DFT results

At the one-shot HSE06 on r2SCAN+rVV10 orbitals and geometries level, a free-standing 4-cation-layer (101̄0) slab of hexagonal P-3m1 La₂O₃ (Miller indices referred to a 3.9 × 3.9 × 6.1 Å cell, 2×1 surface cell, 2 H₂O adsorbed per 48 Å² cell on each surface) (remark: not checked against measurements) shows a ΔE vs. bulk hexagonal (P-3m1) plus isolated H₂O at 0 K of -23.9 meV per cation.